{"formula": "gupeiite (Fe3Si)", "case": "vanadium substituting for silicon, 1 in every 8 substituted", "xc": "r2SCAN", "remark": "doubtful", "density of states within about 0.4 eV of the Fermi energy [states/eV per atom]": 0.739, "near-EF spin polarization [%]": -40.88, "total spin magnetic moment of the cell [μB]": 51.44, "maximum local spin moment [μB]": 2.729}
{"formula": "Cu1 In4 Mg1", "sg": "I4/mcm", "case": "lithium substituting for magnesium (Li_{Mg}), 1 in every 4 substituted", "xc": "r2SCAN", "remark": "doubtful", "density of states within about 0.4 eV of the Fermi energy [states/eV per atom]": 0.295}
{"formula": "Cu1 Pt9 Zn2", "sg": "P4/mmm", "xc": "r²SCAN+SOC", "density of states within about 0.4 eV of the Fermi energy [states/eV per atom]": 0.742}
{"formula": "Al7 Ni5 Rh2", "sg": "P2/m", "case": "neutral aluminum monovacancy (V_{Al}) (site 2 of 4), supercell of 28 atoms", "xc": "HSE06", "density of states within about 0.4 eV of the Fermi energy [states/eV per atom]": 0.330}